Simulation summary

tetragonal Ba2Zn (I4/mmm, no. 139)
functional: vdW-DF3-opt2
net magnetization: 0.00 μ_B/atom

orthorhombic SrPtIn4 (Cmcm, no. 63)
functional: r²SCAN
elastic shear modulus: 30 GPa
Young's modulus: 78 GPa

(011) orthorhombic Er6Ni2Sn surface (Immm, no. 71), NSP calculation
functional: r²SCAN
γ_surf: 1.21 J m⁻²

hexagonal MgVB4 (P6/mmm, no. 191)
functional: PBEsol
B_0: 201 GPa